* BeSe₇TeZn₇ (P3m1, No. 156): r2SCAN meta-GGA formation energy -0.78 eV/atom
* CdLi₄As₂ (cadmium lithium arsenide) (R3̄m, No. 166): DFT (PBEsol) formation energy -0.55 eV/atom
* NaTiS₂ (sodium titanium sulfide) (P3̄m1, No. 164): r2SCAN meta-GGA formation energy -1.59 eV/atom
* Nb-Fe compound NbFe₂ (Fd3̄m, No. 227): revTPSS (remark: doubtful: it includes the strain energy of another functional's geometry) formation energy -0.10 eV/atom [lab value: NbFe2 (P63/mmc): formation enthalpy -14.7 kcal/mol (298 K)]